DFT results

| Formula | Case | Functional | Remark | Mean length of the stretching bonds [Å] |
|---|---|---|---|---|
| amorphous SiO2 surface with 4.1 OH groups per nm² | band of the O-H stretch of hydrogen-bonded OH bonded to Si (the higher in wavenumber of 2 such; one mode per cell) at the reacting site before the step O-H* + O-SiH3* → (O)2SiH2* + H2 (earlier: SiH3(NiPr2) binds at O-H and loses NiPr2 as HNiPr2), supercell cross-section 1.5 nm² | DFT-PBEsol | one small patch, and a learned potential made the glass | 0.985 |